Computed values

We ran HSE06 + spin-orbit coupling on In₀.₃₇₅Ga₀.₆₂₅As₀.₄₃₇₅Sb₀.₅₆₂₅/In₀.₁₂₅Al₀.₈₇₅As₀.₁₈₇₅Sb₀.₈₁₂₅, pseudomorphic on InAs(001) and found that its ΔE_c (second layer relative to the first layer) is 0.908 eV, its ΔE_v (first layer relative to the second layer) is 0.250 eV, its calculated energy gap of the first layer is 0.323 eV and its calculated energy gap of the second layer is 1.48 eV.
When In0.625Ga0.375As/GaAs0.5625Sb0.4375 on InP(001) is calculated with HSE06 + spin-orbit coupling, the ΔE_c (second layer relative to the first layer) is 0.472 eV, the ΔE_v (first layer relative to the second layer) is -0.317 eV, the calculated energy gap of the first layer is 0.536 eV and the calculated energy gap of the second layer is 0.690 eV.
We ran HSE06 + spin-orbit coupling on Ga₀.₁₂₅In₀.₈₇₅As/Al₀.₅₆₂₅Ga₀.₄₃₇₅As₀.₅Sb₀.₅, pseudomorphic on In₀.₃₇₅Al₀.₆₂₅As(001) and found that its ΔE_c (second layer relative to the first layer) is 1.16 eV, its ΔE_v (first layer relative to the second layer) is -0.0622 eV, its calculated energy gap of the first layer is 0.376 eV and its calculated energy gap of the second layer is 1.47 eV.
We ran HSE06 + spin-orbit coupling on indium arsenide/indium phosphide, pseudomorphic on In₀.₈₁Al₀.₁₉As(001) and found that its ΔE_c (second layer relative to the first layer) is 0.478 eV, its ΔE_v (first layer relative to the second layer) is 0.370 eV, its calculated energy gap of the first layer is 0.313 eV and its calculated energy gap of the second layer is 1.16 eV. Experimentally, the interface of InP with InAs has a conduction band offset of 0.5 eV (InP's edge is the higher).
When In₀.₅Al₀.₁₂₅Ga₀.₃₇₅As/InP₀.₈₇₅As₀.₁₂₅, pseudomorphic on InP(001) is calculated with HSE06 + spin-orbit coupling, the ΔE_c (second layer relative to the first layer) is 0.123 eV, the ΔE_v (first layer relative to the second layer) is 0.286 eV, the calculated energy gap of the first layer is 0.825 eV and the calculated energy gap of the second layer is 1.23 eV.
We ran HSE06 + spin-orbit coupling on Ge/Zn0.25Cd0.25Mg0.5S on GaAs(110) (remark: this method failed a lab check: barrier for electrons) and found that its ΔE_c (second layer relative to the first layer) is 0.173 eV.
We ran HSE06 + spin-orbit coupling on In₀.₄₃₇₅Ga₀.₅₆₂₅As₀.₁₈₇₅P₀.₈₁₂₅/aluminum phosphide, pseudomorphic on GaAs(001) and found that its ΔE_c (second layer relative to the first layer) is -0.390 eV, its ΔE_v (first layer relative to the second layer) is 0.536 eV, its calculated energy gap of the first layer is 1.74 eV and its calculated energy gap of the second layer is 1.89 eV.
We ran HSE06 + spin-orbit coupling on Ge/In0.25Ga0.75As on GaAs(110) (remark: this method failed a lab check: barrier for electrons) and found that its ΔE_c (second layer relative to the first layer) is -0.166 eV.
When In₀.₅₆₂₅Al₀.₀₆₂₅Ga₀.₃₇₅As/Al₀.₇₅In₀.₂₅As, pseudomorphic on InP(001) is calculated with HSE06 + spin-orbit coupling, the ΔE_c (second layer relative to the first layer) is 0.774 eV, the ΔE_v (first layer relative to the second layer) is 0.288 eV, the calculated energy gap of the first layer is 0.691 eV and the calculated energy gap of the second layer is 1.75 eV.
When In₀.₇₅Ga₀.₂₅As₀.₈₁₂₅Sb₀.₁₈₇₅/In₀.₆₂₅Al₀.₃₇₅As₀.₄₃₇₅Sb₀.₅₆₂₅, pseudomorphic on InAs(001) is calculated with HSE06 + spin-orbit coupling, the ΔE_c (second layer relative to the first layer) is 0.698 eV, the ΔE_v (first layer relative to the second layer) is -0.120 eV, the calculated energy gap of the first layer is 0.164 eV and the calculated energy gap of the second layer is 0.742 eV.
We ran HSE06 + spin-orbit coupling on In₀.₀₆₂₅Ga₀.₉₃₇₅As₀.₅₆₂₅Sb₀.₄₃₇₅/aluminum arsenide, pseudomorphic on In₀.₀₆₂₅Ga₀.₉₃₇₅As(001) and found that its ΔE_c (second layer relative to the first layer) is 0.0162 eV, its ΔE_v (first layer relative to the second layer) is 1.21 eV, its calculated energy gap of the first layer is 0.751 eV and its calculated energy gap of the second layer is 1.97 eV.
When Al₀.₂₅In₀.₇₅As/In₀.₃₁₂₅Al₀.₆₈₇₅As₀.₇₅P₀.₂₅, pseudomorphic on InP(001) is calculated with HSE06 + spin-orbit coupling, the ΔE_c (second layer relative to the first layer) is 0.584 eV, the ΔE_v (first layer relative to the second layer) is 0.253 eV, the calculated energy gap of the first layer is 0.878 eV and the calculated energy gap of the second layer is 1.72 eV.
When In₀.₈₇₅Ga₀.₁₂₅As₀.₄₃₇₅P₀.₅₆₂₅/InP₀.₈₇₅As₀.₁₂₅, pseudomorphic on InP(001) is calculated with HSE06 + spin-orbit coupling, the ΔE_c (second layer relative to the first layer) is 0.137 eV, the ΔE_v (first layer relative to the second layer) is 0.158 eV, the calculated energy gap of the first layer is 0.939 eV and the calculated energy gap of the second layer is 1.23 eV.
When calcium stannate/Y₀.₅La₀.₅LuO₃, pseudomorphic on PrScO₃(001) is calculated with a dielectric-dependent hybrid + spin-orbit coupling (remark: this method failed a lab check: barrier for electrons), the ΔE_c (second layer relative to the first layer) is 3.24 eV.
When In0.25Ga0.75As/In0.6875Ga0.3125As0.25P0.75 on In0.25Ga0.75As(001) is calculated with HSE06 + spin-orbit coupling, the ΔE_c (second layer relative to the first layer) is 0.148 eV, the ΔE_v (first layer relative to the second layer) is 0.288 eV, the calculated energy gap of the first layer is 0.883 eV and the calculated energy gap of the second layer is 1.32 eV.
We ran HSE06 + spin-orbit coupling on Cd0.75Zn0.25Se/Mg0.875Cd0.125Se, pseudomorphic on Cd0.75Zn0.25Se(001) and found that its ΔE_c (second layer relative to the first layer) is 0.916 eV, its ΔE_v (first layer relative to the second layer) is 0.668 eV, its calculated energy gap of the first layer is 1.54 eV and its calculated energy gap of the second layer is 3.12 eV.